Simulation summary

[PBE0-D3(BJ) on r2SCAN+rVV10 geometries] non-crystalline As2Se3, one triplet O2 molecule, energetically preferred site in one glass model, centered 2.8 Å from the nearest atom of the unperturbed network, closest approach O–As at 3.00 Å (remark: not checked against measurements; a learned potential made the glass; the search can miss sites where the gas takes an electron or reacts): solution energy (from the free gas, negative if bound) = -0.05 eV
[RPBE on r2SCAN geometries] orthorhombic molybdenum nitride MoN (space group Pnma), nitrogen-site iron (FeN) (remark: not checked against measurements; the perfect host can distort, which makes this less sure): solution energy (against bulk Fe and N2) = 4.30 eV
[optB86b-vdW on r2SCAN geometries] cubic intermetallic RhAl (space group Pm-3m), aluminum-site lanthanum (LaAl), chemical-potential range limited by precipitation of the pure elements or by vacancies forming spontaneously, without other compounds as competing phases (remark: not checked against measurements): solution energy (Rh-rich, La from bulk La) = 1.25 eV, solution energy (Al-rich, La from bulk La) = 2.98 eV
[PBEsol on rescaled r2SCAN geometries] Ti2AlN (space group P63/mmc), interstitial Cl, most stable site, Cl next to 2 Ti and 3 Al, Cl taken from HCl with release of H2 (remark: not checked against measurements): solution energy (without zero-point energy) = 2.74 eV, solution energy (with zero-point energy from r2SCAN) = 2.75 eV
[RPBE on r2SCAN geometries] cubic Ta (space group Im-3m), interstitial rhodium (Rh_i) (remark: not checked against measurements): solution energy (against bulk Rh) = 2.66 eV
[optB86b-vdW on r2SCAN geometries] MoSi2 (space group I4/mmm), Cd on Mo's site (remark: not checked against measurements; may not be converged with the cell's size): solution energy (against bulk Cd and bulk Mo) = 4.72 eV
[optB86b-vdW on r2SCAN geometries] cubic titanium nitride TiN (space group Fm-3m), titanium-site beryllium (BeTi), chemical-potential range limited by precipitation of the pure elements or by vacancies forming spontaneously, without other compounds as competing phases (remark: not checked against measurements): solution energy (Ti-rich, Be from bulk Be) = 1.72 eV, solution energy (N-rich, Be from bulk Be) = -0.80 eV
[PBEsol on r2SCAN geometries] NbB2 (space group P6/mmm), Ge on B's site (remark: not checked against measurements): solution energy (against bulk Ge and bulk B) = 4.55 eV